{"formula": "silicon (Si)", "sg": "C2/m, No. 12", "case": "+3.6% (010) biaxial strain", "xc": "r²SCAN", "mean electron mass [m_e]": 0.27, "experimental value": "unstrained Si (phase not stated): electron mass = 0.19 m_e (smallest effective mass)"}
{"formula": "B2AsSb", "sg": "R3m, No. 160", "xc": "GGA-PBEsol", "mean electron mass [m_e]": 0.31}
{"formula": "BeMn3Te4", "sg": "P-4m2, No. 115", "case": "+1.5% [110] uniaxial strain", "xc": "GGA-PBEsol", "mean electron mass [m_e]": 4.69}
{"formula": "C7H3F2N", "sg": "P21/m, No. 11", "case": "P = 3 GPa", "xc": "rVV10", "remark": "doubtful", "mean electron mass [m_e]": 1.99}
{"formula": "GaAl4P4As", "sg": "R3m, No. 160", "xc": "LDA", "mean electron mass [m_e]": 0.32}
{"formula": "As2SSe2", "sg": "C2/m, No. 12", "xc": "LDA+SOC", "mean electron mass [m_e]": 0.14}
{"formula": "TeAsI", "sg": "P3m1, No. 156", "xc": "vdW-DF3-opt1", "mean electron mass [m_e]": 0.79}
{"formula": "Pb2Cd4Se3Te3", "sg": "Cm", "xc": "r²SCAN-L", "mean electron mass [m_e]": 0.38}
{"formula": "Cd2Pb2S2SeTe", "sg": "Amm2, No. 38", "xc": "GGA-PBEsol", "mean electron mass [m_e]": 0.36}
{"formula": "C14H14N4O4", "sg": "P-1", "case": "at 4 GPa", "xc": "r²SCAN+D3(BJ)", "remark": "doubtful", "mean electron mass [m_e]": 2.13}
{"formula": "BaBe2MgB2O6F2", "sg": "P-3, No. 147", "xc": "GGA-PBEsol", "mean electron mass [m_e]": 0.53}
{"formula": "CI3F3Ge", "sg": "C2/m, No. 12", "xc": "SOGGA11", "mean electron mass [m_e]": 1.16}